First-principles data

r2SCAN run on La2Ni2Sn intermetallic in P4/mbm, (100)-oriented surface, d_slab = 7.5 Å finished: calculated energy band gap = 0.0 eV
HSE06 run on PtPd2Au intermetallic in C2/m, (11-20)-oriented surface, d_slab = 4.2 Å finished: calculated energy band gap = 0.0 eV
HSE12s run on Co5InRhNi intermetallic in Pm finished: calculated energy band gap = 0.0 eV
r2SCAN run on Y3Zn2Ga intermetallic, (110) film, thickness ≈ 8 Å, Sn substituted for the outermost Ga finished: calculated energy band gap = 0.0 eV
BEEF-vdW run on Sc8AlInBi2N4 in Imm2 finished: calculated energy band gap = 0.0 eV
GLLB-SC run on ordered SnS0.5Se1.5 in P2/m, sheet, thickness of 2 layers finished: calculated energy band gap = 1.6 eV
SOGGA run on Sr2MgSb2 in Cmc21 finished: calculated energy band gap = 0.6 eV
PBEsol run on TiPdNiAu intermetallic in I-4m2, (100)-oriented surface, d_slab = 7.7 Å finished: calculated energy band gap = 0.0 eV
MS-PBEl run on TiRh3Au5 intermetallic in Imm2 finished: calculated energy band gap = 0.0 eV
r2SCAN run on Lu3NiGa2Ge3 (lutetium nickel gallium germanide) in P-62m finished: calculated energy band gap = 0.0 eV
PBEsol+DMFT run on CrMnSe4 (chromium manganese selenide) in P2/m, sheet, 1 monolayer finished: calculated energy band gap = 0.0 eV
HSE06 run on SrAgBi intermetallic in P4/nmm, (001)-oriented surface, d_slab = 7.5 Å finished: calculated energy band gap = 0.2 eV
HSE12 run on Au7In2Ga2 intermetallic in C2/m finished: calculated energy band gap = 0.0 eV
HSE06 run on CdInPSe in R3m finished: calculated energy band gap = 1.3 eV
HSE06 run on Pd5Sn intermetallic, (110) film, ~9 Å thick ({111} of the parent cubic lattice), outermost Pd replaced by Cu finished: calculated energy band gap = 0.0 eV
r²SCAN+SOC run on Au3AgCu2 intermetallic in P4/mmm finished: calculated energy band gap = 0.0 eV
HISS+SOC run on Tl4InBr5 in I4/m, (110) surface, 22.0 Å film finished: calculated energy band gap = 2.7 eV
rMS-RPBEl run on Ru2PtGa3, (010) film, about 13 Å thick ({110} on the underlying cubic axes), with Fe for the outermost Ru finished: calculated energy band gap = 0.0 eV
HISS run on MgLa2MnO6 (magnesium lanthanum manganese oxide) in R-3 finished: calculated energy band gap = 4.6 eV
r2SCAN run on Hf2AlB6 (hafnium aluminum boride) in P6/mmm finished: calculated energy band gap = 0.0 eV
PBEsol run on Sc5Pd4Au intermetallic in P4/mmm, (101)-oriented surface, d_slab = 12.8 Å finished: calculated energy band gap = 0.0 eV
HSE06 run on Pb4Cd3Te2SSe4 in Cm finished: calculated energy band gap = 0.7 eV
HSE06+D3 run on PdPt2NiS8 (palladium platinum nickel sulfide) in C2/m finished: calculated energy band gap = 0.7 eV
HSE06 run on V2Mo2Al3 in R-3m finished: calculated energy band gap = 0.0 eV
HSE12s run on RhPtPd4 intermetallic, (001) film, thickness ≈ 13 Å, indices referred to the ordered cell finished: calculated energy band gap = 0.0 eV
HSE06 run on VPd3Cu2 intermetallic in P4/mmm finished: calculated energy band gap = 0.0 eV
PBEsol run on (100) ordered CuIn0.5Al0.5Se2 surface in I-42m, d_slab = 5.7 Å finished: calculated energy band gap = 1.0 eV
optPBE-vdW run on Co2ZnSn4 intermetallic in R-3m, (10-11)-oriented surface, d_slab = 10.8 Å finished: calculated energy band gap = 0.0 eV
PBEsol run on LaY2ScIn4 intermetallic in R-3m finished: calculated energy band gap = 0.0 eV
HSE06 run on CoTeI in Pmmn, sheet, 2 layers finished: calculated energy band gap = 0.0 eV
N12 run on Cu2CdIn2Se5 in Cm finished: calculated energy band gap = 0.0 eV
r2SCAN run on BaSrRhO3 in C2/m, (100) surface, 13.0 Å film finished: calculated energy band gap = 0.0 eV